K$_6$TaNbSe$_{16}$ in C2, biaxial ε$_∥$ = +2%, (001) plane | GLLB-SC | calculated minimum vertical band gap: 1.631 eV
SnO in Pmn21, +0.5% biaxial strain in the (010) plane | HSE06@PBE | calculated minimum vertical band gap: 2.590 eV [measured: unstrained SnO (P4/nmm): smallest direct gap 2.27 eV]
SnSi$_2$Ge$_3$ in I$\bar{4}$m2, biaxial ε$_∥$ = +1%, (001) plane | LDA | calculated minimum vertical band gap: 0.219 eV
PbSiP$_2$ in P3m1 | PBEsol | calculated minimum vertical band gap: 0.874 eV
PbMgSeTe in P3m1 | GW (G0W0@PBE) | calculated minimum vertical band gap: 2.486 eV
Al3GaAs4 in P-43m, +3% biaxial strain in the (111) plane | PBEsol | calculated minimum vertical band gap: 0.621 eV [measured: unstrained Ga0.25Al0.75As (alloy, F-43m): smallest direct gap 2.42 eV (300 K, Schottky barrier photoresponse)]
NaLiBi$_2$O$_6$ in R3 | HSE06@PBE | calculated minimum vertical band gap: 2.645 eV
Zn4SeS3 in P-43m | PBEsol+D3(BJ) | calculated minimum vertical band gap: 1.807 eV
Ga$_5$AlN$_6$ in R3, +0.5% [0001] uniaxial strain | r²SCAN | calculated minimum vertical band gap: 2.669 eV
BeSiCSe, sheet, on the lattice of BeSiCTe | PBE | calculated minimum vertical band gap: 1.487 eV
cesium lead bromide in Pm$\bar{3}$m, at the lattice parameters of CsPbI$_3$ | r²SCAN | calculated minimum vertical band gap: 2.591 eV
Mg$_2$Zn$_3$O$_5$ in Imm2, +2% axial strain along [100] at fixed cross-section | PBEsol | calculated minimum vertical band gap: 1.350 eV [measured: Zn0.6Mg0.4O (alloy, wurtzite, P63mc): optical gap 4.35 eV (film, 298 K, approximate, excitonic absorption edge, barrier layers, optical transmittance)]
GeSn2S3Se3 in P3m1 | HSE06 | calculated minimum vertical band gap: 1.124 eV
Cd$_2$Zn$_2$S$_3$Se in P3m1, biaxial ε$_∥$ = -1.5%, (0001) plane | LDA | calculated minimum vertical band gap: 0.888 eV
InGaAlP$_3$ in P3m1, biaxial ε$_∥$ = +3%, (0001) plane | GW (G0W0@PBE) | calculated minimum vertical band gap: 1.549 eV
GaAlBN$_3$ in Cmcm | rSCAN | calculated minimum vertical band gap: 2.850 eV